Computed values

Q: What does HISS give for an interstitial H atom near the interface of a Si4O5N2 layer on Si(001) (2.5 Å into the Si from interface 2, bonded to 2 Si at charge +1, bonded to 1 Si at charge -1) (remark: one site in one model; its depth differs with its charge; the same calculation in HSE06 missed its lab check)?
A: The energy of the +1/-1 charge transition level above the valence-band maximum of silicon is 0.99 eV.

Task: estimate the TASK result for a Si dangling bond (backed by three Si, a centre of the Pb family) near the interface of SiO2 on Si(001) under 1.5% biaxial compression (at a depth of 0.9 Å in the Si from interface 1) (remark: one site in one model; one charge is only metastable; the same calculation in HSE06 failed its lab check).
Answer: energy of the +1/0 charge transition level above the valence-band maximum of silicon -0.35 eV

Task: estimate the HISS result for a Si dangling bond (backed by two Si and one O) near the interface of HfO2/SiO2 on Si(001) (0.5 Å into the Si from interface 4, the lower (001) face of Si against SiO2) (remark: one site in one model; one charge is only metastable; the same calculation in HSE06 failed its lab check).
Answer: energy of the 0/-1 charge transition level above the valence-band maximum of silicon 1.45 eV

Task: estimate the HISS result for an interstitial H atom near the interface of a HfO2 layer on Si(001) (upper (001) Si/HfO2 face, interface 1, 3.7 Å into Si, bonded to 2 Si (charge +1) or 1 Si (charge -1)) (remark: one site in one model; its depth differs with its charge; the same calculation in HSE06 missed its lab check).
Answer: energy of the +1/-1 charge transition level above the valence-band maximum of silicon 1.11 eV